Computed values

formula & space group & case & functional & WF [eV] \\
\hline
intermetallic Y2Co2Zn & Immm & (100) slab, film 6.1 angstroms in thickness & HSE06 hybrid DFT & 3.43 \\
Sc6SbSe5 & C2/m & (010) surface, 17.4 Å film & r2SCAN meta-GGA & 3.05 \\
intermetallic MgIr2In & Fm-3m & (110) slab, film 8.9 angstroms in thickness & HSE06 hybrid DFT & 4.45 \\
InGeS3 & - & Zn atom occupying an In lattice site in a sheet, 1 in every 8 substituted & r2SCAN+D3(BJ)-ATM & 6.44 \\
intermetallic YNi4GaAl2 & R-3m & (10-10) slab, film 5.8 angstroms in thickness & DFT-LDA & 4.16 \\
TiSi2-type RuAl2 & - & (100) slab, film 10.6 angstroms in thickness & DFT-LDA & 4.74 \\
intermetallic Ca3Sn & P63/mmc & (10-11) slab, film 8.2 angstroms in thickness & r2SCAN meta-GGA & 3.10 \\
chromium palladium phosphide (CrPdP) & P-62m & (10-10) slab, film 5.5 angstroms in thickness & r2SCAN meta-GGA & 4.32 \\